Computed values

The recoil ejection of Al from the surface of (111) surface of aluminum, initially bare, with 14.5 oxygen atoms added per square nanometer (kick along the outward normal to the Al atom, which has 9 Al-Al and 3 Al-O bonds to the surface and lies 0.72 Å below the highest atom, 0.83 nm² cell at 0 K, one trajectory after a recoil of 10.19 eV) was studied in r2SCAN molecular dynamics, where its upward displacement of the Al atom at 6.4 fs equals 0.54 angstrom, its upward displacement of the Al atom at 13.06 fs equals 1.08 angstrom, its upward displacement of the Al atom at 18.69 fs equals 1.53 angstrom, its upward displacement of the Al atom at 25.83 fs equals 2.06 angstrom, its upward displacement of the Al atom at 32.57 fs equals 2.51 angstrom and its upward displacement of the Al atom at 42.06 fs equals 3.04 angstrom.